DFT results

Calculations on an I_{Te} center (site 3 of 7) in ordered MoSe₀.₂₅Te₁.₇₅ in P3m1 (1 in 21) with PET-OMat-S (machine-learned potential) (remark: doubtful: it includes the strain energy of another functional's geometry) yield a substitutional energy of 0.70 eV.

With MACE-MPA-0 (machine-learned potential), we obtain for ordered Al₀.₅Ga₀.₅As in Cm a volume of 23.5 A^3/atom.

With r²SCAN, we obtain for a Cl_{O} center (site 3 of 3) in TiV₃O₈ in Cmmm (1 in 16) an electronic density of states near the Fermi level (within about 0.4 eV) of 0.258 states/eV per atom, a near-E_F spin polarization of 99.89 %, a net spin magnetisation per cell of 7 μB and a maximum site-projected spin moment of 0.984 μB.

Calculations on a Zn_{Li} center in LiSr₄Mg in I422 (1 in 4) with GGA-PBEsol yield a lattice parameter a of 8.487 Å, a lattice parameter c of 6.993 Å, an avg. dopant–NN distance (10 neighbors) of 3.516 Å and a lattice volume change on a per-atom basis of -1.544 %.